DFT results

r2SCAN+U gives Na<sub>2</sub>NiRhF<sub>8</sub> (space group Cmmm) a Ni 3d orbital occupancy per atom of 8.1, a normalized first moment of the occupied Ni 3d projected density of states about the VBM of -2.18 eV, a Rh 4d orbital occupancy per atom of 6.6, a normalized first moment of the occupied Rh 4d projected density of states about the VBM of -3.56 eV, a F 2p orbital occupancy per atom of 5.6 and a normalized first moment of the occupied F 2p projected density of states about the VBM of -3.46 eV.
r2SCAN+U gives MgV<sub>5</sub>O<sub>10</sub> (space group P1) a C44 of 88.0 GPa, a C55 of 82.0 GPa, a C66 of 71.5 GPa, a C14 of -17.9 GPa, a C15 of 2.9 GPa and a C16 of -30.5 GPa.